Computed values

[HSE06] PdRhTi4 (P4/mmm, No. 123), neutral Rh-site vacancy (VRh), 54-atom cell, from the pure elements (remark: doubtful: it includes the strain energy of another functional's geometry): formation energy = 3.23 eV
[PET-OMAD-S (machine-learned potential)] RhIrMo2 (Pmm2, No. 25), neutral Rh-on-Mo antisite defect (RhMo) (site 1 of 2), 32-atom cell, from the pure elements: formation energy = 0.05 eV
[mBEEF] PtSnHfS6 (P3m1, No. 156), neutral Hf-on-Sn antisite defect (HfSn), 36-atom cell, from the pure elements (remark: doubtful: it includes the strain energy of another functional's geometry): formation energy = -3.32 eV
[PBEsol] Nb2Si3C5 (P3m1, No. 156), neutral C-site vacancy (VC) (site 1 of 5), 40-atom cell, from the pure elements: formation energy = 1.92 eV
[HSE06] GaZn3Sr (I4mm, No. 107), neutral native Zn interstitial (Zn_i), 25-atom cell, from the pure elements (remark: doubtful: it includes the strain energy of another functional's geometry): formation energy = 1.39 eV
[PBEsol] Ag4Au5 (I4/mmm, No. 139), neutral Ag-site vacancy (VAg), 27-atom cell, Au-rich: formation energy = 0.64 eV
[r²SCAN] Nb2Ti3Ge3 (P6_3/mcm, No. 193), neutral Nb-on-Ge antisite defect (NbGe), 32-atom cell, from the pure elements: formation energy = 3.02 eV
[BEEF-vdW] AlInAu2Pd2Ti2 (P-4m2, No. 115), neutral Au-on-In antisite defect (AuIn), 32-atom cell, from the pure elements (remark: doubtful: it includes the strain energy of another functional's geometry): formation energy = 0.11 eV